{"compound": "Al interface diffusion at the Rh(111) ∥ α-quartz SiO2(0001) CSL interface (O-terminated)", "system": "matched at 13:4 surface cells, rotated by 13.9°, SiO2 strained by -1.5% and -1.5%", "method": "r²SCAN", "remark": "this method missed its lab check; an idealized interface; metastable, as the host can rebuild around the defect", "energy of the Al interstitial or interstitialcy above the most stable state of Al there [eV]": 0.54}